Calculated properties

compound & symmetry & case & theory & remark & result \\
\hline
AlN(10-10) with full NH$_{2}$ coverage of the surface Al sites and full H coverage of the surface N sites (one per site) & - & reaction N-AlEt2* + NH2 → N-AlEt(NH2)* + Et (ligand's substitution by a radical; following N-H* + AlEt3 → N-AlEt2* + C2H6; the grafted Al is bonded to one N and one NH2 of the surface), 0.93 nm² supercell & rev-vdW-DF2//r2SCAN+rVV10 & not checked against measurements & reaction energy from separated reactants to separated products -1.60 eV \\
bare monoclinic HfO2(001) & - & surface Hf atom (bonded to 5 O, and to 2 O of the adsorbate; 0.8 Å below the adsorbate-free surface's top heavy atom) beside reacted Si(OEt)4 (split into C6H15O3Si (on Hf and O) and C2H5O (on Hf)), coverage 0.95 per nm² & PBEsol ΔSCF on r2SCAN+rVV10 geometries & its lab check passed, but had no case like this; the surface is metastable, as it has a lower form; other products may be lower; less sure for a transition metal in a compound & binding energy offset of the hafnium 4f7/2 photoemission peak from the substrate's own peak 0.19 eV \\
ordered Hf$_{0.5}$Zr$_{0.5}$O$_{2}$ & No. 7 & Zr-site Y complexed with the O vacancy (YZr–VO), O site, CN = 1 Hf + 2 Zr, ⟨d⟩ = 2.11 Å, M = 0 μB (q = +1) and 1 μB (q = 0) & DFT-r2SCAN & the host also self-traps holes; such values missed their lab check & emission FWHM at 0 K for hole capture in charge state 0 0.50 eV \\
amorphous Ta2O5 with 4.7 OH per nm² & - & S atom (bonded to H and C, and to Ta of the surface) of intact adsorbed EtSH, coverage 0.79 per nm² & r2SCAN ΔSCF on r2SCAN+rVV10 geometries & not checked against measurements; one small patch, and a learned potential made the glass; the surface is metastable, as it has a lower form & S 2p3/2 CLS (ref. S bonded to H and C in EtSH gas) -0.67 eV; initial-state part of the S 2p3/2 shift (relative to S bonded to H and C in gaseous EtSH) 0.88 eV; final-state (screening) part of the S 2p3/2 shift (relative to S bonded to H and C in gaseous EtSH) -1.55 eV \\
c-boron nitride & - & B-site C complexed with N-site O (CB–ON), charge +1, spin 1/2, about C3v symmetry, nucleus: C with 3 N at 1.44 Å, part of the defect and with the most spin & r2SCAN on HSE06 geometries & in a test radical the isotropic part was over 25% off the all-electron value & A$_{iso}$(¹³C) 257 MHz; dipolar ¹³C hyperfine coupling constant T (A∥ = a$_{iso}$ + 2T) 90.3 MHz \\
trigonal divanadium nitride & No. 162 & Zn$_{i}$ diffusion & DFT-r2SCAN & - & Bader charge of Zn in the lowest-energy configuration -0.94 e; magnetic moment of Zn in the lowest-energy state 0 μB; ΔV$_{rel}$ (ground state) 16.9 Å3; nearest zinc-vanadium separation in the lowest-energy state 2.23 Å \\
the reaction Mo(CO)6* + O* → Mo(CO)5* + CO2* on Mo(321) precovered with 10.8 O per nm² & - & 1.67 nm² cell & harmonic transition-state theory on rev-vdW-DF2 & this method missed its lab check on clean surfaces' barriers; an adsorbed state may be short-lived; the barrier may be too high, as the path starts above the reactants' lowest state; may be too fast, as any rise to the separated fragments isn't counted & log10(k$_{f}$/s⁻¹) at 200 °C, per site at unit coverages -26.7; log10(k$_{f}$/s⁻¹) at 300 °C, per site at unit coverages -20.1; log10(k$_{f}$/s⁻¹) at 400 °C, per site at unit coverages -15.4 \\
amorphous InGaZnO$_{4}$ generated with a cooling rate of 3 K/ps & - & Zn atom (bonded to 4 O; 2.54 Å from the defect) at an O vacancy (charge +2; the missing O was bonded to 2 In and 2 Zn; nearest metals Zn at 2.1 Å, In at 2.2 Å, In at 2.3 Å, Zn at 2.5 Å and Ga at 2.7 Å) & DFT-r2SCAN & not checked against measurements; a learned potential made the glass; includes a lasting rearrangement of the glass; without the cell's charged background, about 0.2 eV higher per unit of positive charge; with the core hole its sign may differ & ΔE$_{B}$(Zn 1s, initial state) with respect to the pristine-film Zn average 0.31 eV; initial-state chemical shift of the Zn 1s XPS binding energy from the same atom's defect-free value 0.16 eV \\